Simulation summary

Calculations on AlIn4Sb5 (space group Cm) with LAK (remark: doubtful: it includes the strain energy of another functional's geometry) yield a heat of formation of -0.29 eV atom⁻¹. With DFT (PBE), we obtain for Ge3N8SiSn4 (space group P1) (in the unit cell of Zn4SiGe3N8) an electron effective mass m* of 0.55 m₀. Calculations on TiTa2CN2 (space group P-6m2) (on the lattice of TiW2CN2) with DFT (PBEsol) (remark: doubtful) yield a total magnetic moment per atom of 0.07 μB/atom. Calculations on Al2GaO6Sc (space group R3) ((11-20) plane strained biaxially by +0.8%) with DFT (PBE) yield an electron effective mass m* of 0.43 m₀. Calculations on WTaS2Se2 (space group P3m1) with PBE+D3(BJ) yield a V/N of 19.3 Å³ per atom. With MACE-MPA-0 (machine-learned potential), we obtain for BCoFe (space group Ima2) ((001) plane strained biaxially by +1.5%) a strain energy of 5.784 meV/atom and an average in-plane normal stress (+ tensile, − compressive) of 6.876 GPa. Calculations on ZrCl (space group F-43m) with DFT (r2SCAN) yield a DOS(E_F) of 1.671 states/eV per atom. Calculations on GeN4Si2 (space group Imma) ((001) plane strained biaxially by -0.8%) with GFN1-xTB (tight binding) yield an electron effective mass m* of 0.35 m₀. Calculations on In2Al2S3Se (space group Pm) (-0.75% biaxial strain in the (010) plane) with GW (G₀W₀@PBE) yield a calculated band gap of 2.03 eV. With GFN1-xTB (tight binding), we obtain for C5Si4Sn (space group R3m) (P = 9 GPa) (remark: without LO-TO splitting) a maximum zone-center phonon frequency (no LO-TO splitting) of 929 cm-1. Calculations on FeMn3Si4 (space group R3) (+3% shear deformation between [1-100] and [11-20]) with DFT (PBEsol) yield a total magnetic moment per atom of 0.33 μB/atom. Calculations on Al2CuRh (space group P4mm) ((001) plane strained biaxially by -2%) with DFT (PBE) (remark: doubtful) yield an average in-plane normal stress (+ tensile, − compressive) of -4.106 GPa. Calculations on Ga2NSb (space group P3m1) with DFT (r2SCAN) yield a heat of formation of -0.10 eV atom⁻¹. Measurements on CdP4 (P21/c) find a band gap of 1.0 eV (monoclinic). With DFT-LDA, we obtain for CdP4 (space group P21/c) (remark: doubtful: the gap is so narrow that the bands may be crossed or inverted) a calculated band gap of 0.04 eV. With GFN1-xTB (tight binding), we obtain for TaSi3C2Ge2 (space group Cmm2) (at 5 GPa) a density of states within about 0.2 eV of the Fermi energy of 0.551 states/eV per atom. Calculations on CdAl2CGe (space group P3m1) (on the lattice of MgAl2CGe) with DFT (PBE) yield an average nearest-neighbour interatomic distance of 2.265 Å and a mean bond length between the Cd site and its 9 nearest neighbours of 2.800 Å.